Calculated properties

At the DFT-PBEsol level, a 3-atom Bi cluster on monolayer 1T-SnS2 (unreacted with the surface) (remark: the same calculation in r2SCAN+rVV10 missed its lab check) shows an energy of the heaped or upright form relative to the flat-lying form of 0.96 eV. At the r2SCAN+rVV10 level, Ag6 cluster adsorbed on clean RuO2(110) (no reaction with the surface) (remark: this method missed its lab check; the slab's magnetism may be an artefact) shows an energy of the heaped or upright form relative to the flat-lying form of 0.38 eV. At the r2SCAN+rVV10 level, a 2-atom Ta cluster on β-Si3N4(10-10) with 4.5 NH2 and 4.5 NH per nm² (unreacted with the surface) (remark: this method missed its lab check; may include a change of the surface itself; rests on an intact structure that is metastable against reacting with the surface; the flat form isn't level) shows an energy of the heaped or upright form relative to the flat-lying form of -0.21 eV. At the DFT-PBEsol level, 3-atom Pt cluster on the Rh(111) surface (no reaction with the surface) (remark: the same calculation in r2SCAN+rVV10 missed its lab check) shows an energy of the heaped or upright form relative to the flat-lying form of 1.64 eV. According to rev-vdW-DF2, Sn_6/ML-MoSe2 (ML = monolayer) (no reaction with the surface) (remark: the same calculation in r2SCAN+rVV10 missed its lab check) has an energy of the heaped or upright form relative to the flat-lying form of -1.25 eV. At the r2SCAN+rVV10 level, a 5-atom Zn cluster on bare RuAl(110) (unreacted with the surface) (remark: this method missed its lab check; the slab's magnetism may be an artefact) shows an energy of the heaped or upright form relative to the flat-lying form of 1.32 eV. According to DFT-PBEsol, a 4-atom Mg cluster on Pt(111) (unreacted with the surface) (remark: the same calculation in r2SCAN+rVV10 missed its lab check) has an energy of the heaped or upright form relative to the flat-lying form of 2.26 eV. According to r2SCAN+rVV10, 6-atom Sb cluster on the Ag(111) surface (no reaction with the surface) (remark: this method missed its lab check; a larger cell may hold a lower, longer shape) has an energy of the heaped or upright form relative to the flat-lying form of 1.05 eV. According to DFT-PBEsol, Mn4 cluster adsorbed on clean TaC(100) (no reaction with the surface) (remark: the same calculation in r2SCAN+rVV10 missed its lab check) has an energy of the heaped or upright form relative to the flat-lying form of 1.90 eV. At the r2SCAN+rVV10 level, the W_6 cluster supported on bare rutile TiO2(110) (no reaction with the surface) (remark: this method missed its lab check; depends on the slab's thickness; the flat form isn't level) shows an energy of the heaped or upright form relative to the flat-lying form of -2.29 eV. According to HSE06+D3(BJ)//r2SCAN+rVV10, Bi6 cluster adsorbed on clean InP(110) (no reaction with the surface) (remark: the same calculation in r2SCAN+rVV10 missed its lab check; the flat form isn't level) has an energy of the heaped or upright form relative to the flat-lying form of -0.37 eV. At the r2SCAN+rVV10 level, 2-atom Zn cluster on the Co(0001) surface (no reaction with the surface) (remark: this method missed its lab check) shows an energy of the heaped or upright form relative to the flat-lying form of 1.10 eV.